DFT results

r2SCAN+U, an upper bound predicts that FeBiO3 (Cm, #8) has a barrier to reversing the polarisation of 117.9 meV per atom.